Calculated properties

(110) surface of tungsten, initially bare, with 21.2 hydrogen atoms added per square nanometer, recoil ejection of WH from the surface, WH with its shared ligands kicked outward normal to the surface, its W bonded to 10 surface W and 3 surface H atoms, its H atoms making 1 bonds to surface W, W 1.21 Å under the uppermost atom, 0.85 nm², 0 K, one run at 10.95 eV recoil, fragment being the kicked atoms carrying any ligands that held on, minus any that split away | r²SCAN molecular dynamics | greatest force pulling the departing fragment back: 3.84 eV/Å | rise of the departing fragment at the greatest force: 2.31 Å
reconstructed bare monoclinic HfO2(001) with O then replaced by 2 Cl at 0.9 per nm², recoil ejection of HfCl from the surface, 20.65 eV recoil of HfCl as a whole along the outward surface normal, 4 Hf-O bonds to the surface, Hf 1.77 Å below the highest atom, 1.06 nm² cell, 0 K, single trajectory, departing fragment = kicked atoms plus any ligands still attached, minus any atoms that broke away | r²SCAN molecular dynamics (remark: may be off, as the trajectory didn't conserve energy well) | greatest force pulling the departing fragment back: 6.10 eV/Å | rise of the departing fragment at the greatest force: 1.48 Å
(111) surface of aluminum, initially bare, with 21.8 fluorine atoms added per square nanometer, recoil ejection of AlF from the surface, AlF with its shared ligands kicked outward normal to the surface, its Al bonded to 3 surface Al and 5 surface F atoms, its F atoms making 1 bonds to surface Al, Al 1.01 Å under the uppermost atom, 0.83 nm², 0 K, one run at 12.74 eV recoil, fragment being the kicked atoms carrying any ligands that held on, minus any that split away | r²SCAN molecular dynamics | greatest force pulling the departing fragment back: 6.99 eV/Å | rise of the departing fragment at the greatest force: 0.53 Å
(111)-oriented Si slab with one Si-H bond per top atom, to which 2.6 HCl per nm² is then added, recoil ejection of Cl from the surface, kick along the outward normal to the Cl atom, which has 1 Cl-Si bond to the surface and is outermost, 1.15 nm² cell at 0 K, one trajectory after a recoil of 3.997 eV, the departing fragment being the kicked atoms with any ligands that hung on them, less any that have broken away | r²SCAN molecular dynamics | greatest force pulling the departing fragment back: 2.47 eV/Å | rise of the departing fragment at the greatest force: 1.52 Å
(110) surface of molybdenum, initially bare, with 28.6 hydrogen atoms added per square nanometer, recoil ejection of MoH2 from the surface, kick along the outward normal to the group MoH2 as a whole, which has 6 Mo-Mo and 5 Mo-H bonds to the surface and whose Mo lies 1.59 Å below the highest atom, 0.84 nm² cell at 0 K, one trajectory after a recoil of 6.639 eV, the departing fragment being the kicked atoms with any ligands that hung on them, less any that have broken away | r²SCAN molecular dynamics | greatest force pulling the departing fragment back: 3.21 eV/Å | rise of the departing fragment at the greatest force: 1.35 Å